Mg5Ti3 (I4/mmm) | DFT (PBEsol) | C33: 82.83 GPa | C44: 57.77 GPa | Hill-averaged Poisson ratio: 0.326
Ta2VN3 (P-62c, #190) | DFT (PBEsol) | C33: 686.3 GPa | C44: 188.5 GPa | Hill-averaged Poisson ratio: 0.256 | polycrystalline longitudinal elastic wave velocity v_l: 6.838 km s⁻¹ | S-wave velocity of the polycrystalline material: 3.918 km s⁻¹ | elastic-constant Debye temperature T_D: 591.2 K
Nb2Co3Cu (R-3m, #166) | DFT (PBEsol) | C33: 412.8 GPa | C44: 90.88 GPa | Hill-averaged Poisson ratio: 0.303 | polycrystalline longitudinal elastic wave velocity v_l: 6.422 km s⁻¹ | S-wave velocity of the polycrystalline material: 3.417 km s⁻¹ | elastic-constant Debye temperature T_D: 489.9 K
CsPbBiCl6 (P312, #149) | DFT (PBEsol) | C33: 9.76 GPa | C44: 5.02 GPa | Hill-averaged Poisson ratio: 0.363 | polycrystalline longitudinal elastic wave velocity v_l: 2.062 km s⁻¹ | S-wave velocity of the polycrystalline material: 0.955 km s⁻¹ | elastic-constant Debye temperature T_D: 95.08 K
SrAg2S2 (I4/mmm, #139) | DFT (PBEsol) | C33: 115.3 GPa | C44: 7.55 GPa | Hill-averaged Poisson ratio: 0.373 | polycrystalline longitudinal elastic wave velocity v_l: 3.989 km s⁻¹ | S-wave velocity of the polycrystalline material: 1.793 km s⁻¹ | elastic-constant Debye temperature T_D: 220.1 K
LiCuSc2S4 (I-42m, #121) | HSE12 | C33: 57.14 GPa | C44: 19.36 GPa | Hill-averaged Poisson ratio: 0.371 | polycrystalline longitudinal elastic wave velocity v_l: 5.156 km s⁻¹ | S-wave velocity of the polycrystalline material: 2.334 km s⁻¹ | elastic-constant Debye temperature T_D: 279.9 K
VW2TiSi8 (P4/mmm, #123) | DFT (PBEsol) | C33: 438.5 GPa | C44: 208.8 GPa | Hill-averaged Poisson ratio: 0.182 | polycrystalline longitudinal elastic wave velocity v_l: 7.532 km s⁻¹ | S-wave velocity of the polycrystalline material: 4.698 km s⁻¹ | elastic-constant Debye temperature T_D: 651.2 K
Ca2IrZnC (P4/mmm, #123) | hybrid DFT (HSE06) | C33: 417.7 GPa | C44: 29.69 GPa | Hill-averaged Poisson ratio: 0.254 | polycrystalline longitudinal elastic wave velocity v_l: 4.928 km s⁻¹ | S-wave velocity of the polycrystalline material: 2.829 km s⁻¹ | elastic-constant Debye temperature T_D: 344.2 K